DFT results

At the PBE level, TbHfF7 (P21/m) shows a density ρ of 5.39 g/cc and a decomposition energy (negative if stable) of -19 meV per atom.

At the r2SCAN level, trigonal Na2PtBr6 (P-31m, No. 162) shows a density ρ of 4.69 g/cc, a decomposition energy (negative if stable) of 118 meV per atom and a cohesive energy of 2.67 eV per atom.

At the r2SCAN+U level, triclinic Mn2Fe3Ti3O12 (P1, No. 1) shows a density ρ of 4.79 g/cc.

At the r2SCAN level, tetragonal SrLa3FeN4 (P4/nmm, No. 129) shows a density ρ of 6.20 g/cc, a decomposition energy (negative if stable) of 27 meV per atom, a cohesive energy of 5.35 eV per atom and a density of states at the Fermi level of 0.16 per eV per atom.

At the PBE level, LiBaNbSe4 (I-4) shows a density ρ of 4.22 g/cc, a decomposition energy (negative if stable) of 34 meV per atom and a cohesive energy of 4.21 eV per atom.

At the r2SCAN level, rhombohedral K4ZnP2 (R-3m, No. 166) shows a density ρ of 1.99 g/cc, a decomposition energy (negative if stable) of -76 meV per atom and a cohesive energy of 2.20 eV per atom.

According to r2SCAN+rVV10, orthorhombic Li2(OH)Cl (Cmcm, No. 63) has a density ρ of 1.94 g/cc, a decomposition energy (negative if stable) of 7 meV per atom and a cohesive energy of 3.79 eV per atom.

At the r2SCAN level, VMo2P (P42/mmc) shows a density ρ of 8.35 g/cc, a decomposition energy (negative if stable) of 135 meV per atom, a cohesive energy of 5.21 eV per atom and a density of states at the Fermi level of 0.48 per eV per atom.

According to r2SCAN, hexagonal BaGe3 (P6_3/mmc, No. 194) has a density ρ of 5.66 g/cc, a decomposition energy (negative if stable) of 83 meV per atom, a cohesive energy of 3.81 eV per atom and a density of states at the Fermi level of 0.34 per eV per atom.

At the r2SCAN level, orthorhombic CaPdH2 (Cmcm, No. 63) shows a density ρ of 4.70 g/cc, a decomposition energy (negative if stable) of 97 meV per atom, a cohesive energy of 3.24 eV per atom and a density of states at the Fermi level of 0.05 per eV per atom.

According to r2SCAN, Na3Co2S4 (Cm) has a density ρ of 2.68 g/cc, a decomposition energy (negative if stable) of 80 meV per atom, a cohesive energy of 3.56 eV per atom and a density of states at the Fermi level of 0.32 per eV per atom.

According to r2SCAN+rVV10, monoclinic K2Mn3SnAs4 (Cm, No. 8) has a density ρ of 4.47 g/cc, a decomposition energy (negative if stable) of 31 meV per atom and a cohesive energy of 3.32 eV per atom.

According to r2SCAN+rVV10, Sr2RhTaO6 (I4/m) has a density ρ of 7.43 g/cc, a decomposition energy (negative if stable) of -41 meV per atom and a cohesive energy of 6.32 eV per atom.

According to r2SCAN, trigonal Li4CuCl5 (P3m1, No. 156) has a density ρ of 2.56 g/cc, a decomposition energy (negative if stable) of 31 meV per atom and a cohesive energy of 3.42 eV per atom.

According to r2SCAN, NaGdS2 (R-3m) has a density ρ of 4.38 g/cc, a decomposition energy (negative if stable) of -134 meV per atom and a cohesive energy of 4.85 eV per atom.

According to r2SCAN+rVV10, tetragonal K2MoBr6 (P4/mnc, No. 128) has a density ρ of 3.99 g/cc, a decomposition energy (negative if stable) of -54 meV per atom and a cohesive energy of 3.16 eV per atom.